Within DFT-r2SCAN, GaNbO4 in I41/a is found to have a bulk modulus of 221 GPa.